Calculated properties

1. BeCd2HgO4 in Pmn21: r2SCAN meta-GGA volume 13.4 Å³/atom
2. AlCuLi in P3m1: r2SCAN meta-GGA volume 13.0 Å³/atom
3. RbBa2PBr2 in P63/mmc: r2SCAN meta-GGA volume 38.8 Å³/atom
4. Cu24AsSe6S5 in P1: r2SCAN meta-GGA volume 16.0 Å³/atom
5. W4V5S in Cmcm: GGA-PBEsol volume 14.0 Å³/atom
6. TaPd2Cu in P4/mmm: r2SCAN meta-GGA volume 14.7 Å³/atom
7. NbOsAs in F-43m: r2SCAN meta-GGA volume 17.9 Å³/atom
8. ordered Cd0.125Zn0.875Se in F-43m: HSE06 hybrid DFT volume 23.9 Å³/atom
9. VTi2CN2 in I4/mmm: r2SCAN meta-GGA volume 9.4 Å³/atom
10. HgPd8Ba3 in R3m: r2SCAN meta-GGA volume 21.0 Å³/atom
11. Bi2Al31Sb15As16 in C2: HSEsol volume 25.8 Å³/atom
12. Ba2SrB6S12 in R-3: r2SCAN meta-GGA volume 23.6 Å³/atom
13. ZnNi4Y in Cmmm: r2SCAN meta-GGA volume 13.7 Å³/atom
14. Zr2Sc6Mg3Te14Se2 in R3m: r2SCAN meta-GGA volume 31.3 Å³/atom
15. Sn19In2Sr19O40 in P1: HSE06+D3 volume 18.9 Å³/atom
16. CsBa4Si5 in Cmcm: r²SCAN+rVV10 volume 35.6 Å³/atom
17. Ga3Na3As4O12 in I-43d: r2SCAN meta-GGA volume 17.0 Å³/atom
18. InLi8O6 in R-3: r2SCAN meta-GGA volume 8.9 Å³/atom
19. Cu7Pt12Pd12Ir in Pm-3m: r2SCAN meta-GGA volume 14.3 Å³/atom
20. Zr3Th2Y4O14Cl2F2 in P-3m1: r²SCAN+rVV10 volume 14.1 Å³/atom
21. Au2Os2TiHf2 in I4/mmm: r2SCAN meta-GGA volume 17.1 Å³/atom
22. PtAu2 in P-3m1: r²SCAN+rVV10 volume 16.4 Å³/atom
23. TaAg3Te4 in P-43m: r²SCAN+rVV10 volume 32.0 Å³/atom
24. Ir2Nb7B10 in Cmmm: r2SCAN meta-GGA volume 10.7 Å³/atom